compound, space group, case, functional, remark, result
Mg4Au3Ga, P4/mmm, -, PBEsol, -, bulk modulus 79 GPa
triclinic Sr4Ca4Mg3Ag, P1, -, r²SCAN, -, calculated band gap 0.00 eV
tetragonal MgPt2Ni(100) surface, I4/mmm, 7.8-Å-thick slab, PBEsol, -, magnetic moment 0.20 μB/atom
orthorhombic ZnGa2O4 (zinc gallate), Imma, "Al on the Zn site, 1/4 substitution", HSE06, -, substitution energy -2.08 eV
Cr3WMo2C6, P3m1, "Mn substituting for Cr (site 2 of 3), 8.33% Mn", PBEsol, -, density of states within about 0.4 eV of the Fermi level 0.283 states/eV per atom
KSrRhH6, F-43m, "(110) surface, 8.1 Å film", r2SCAN+D3(BJ)-ATM, -, calculated smallest direct gap 3.235 eV
MgIn12Sn3, P4/mmm, "neutral In vacancy (site 1 of 5), 32-atom cell", r²SCAN, "doubtful: the cell, or its vacuum, may be too small for this result", mean outward shift of the defect site's first shell of neighbours -0.078 Å
Ga5Al2As7, Imm2, "neutral As-on-Ga antisite (site 3 of 3), 28-atom cell, from the pure elements", r²SCAN, -, formation energy 2.32 eV